Simulation summary

1. N on O's site near the interface of amorphous Al2O3 on β-Ga2O3(-201), 1.1 Å into the β-Ga2O3 from interface 1: HISS (remark: one site in one model; the same calculation in HSE06 missed its lab check) charge transition level (CTL) +1/0 with the β-Ga2O3 VBM set to zero 2.17 eV, charge transition level (CTL) 0/-1 with the β-Ga2O3 VBM set to zero 3.73 eV